First-principles data

gaseous WBr was studied in ωB97M(2)//PBE0-D3(BJ), where its energy of the broken-symmetry quartet relative to the sextet equals 74.5 kJ/mol.

Within ωB97M-V//PBE0-D3(BJ), gaseous FeI3 is found to have an energy of the broken-symmetry quartet relative to the sextet of 15.2 kJ/mol.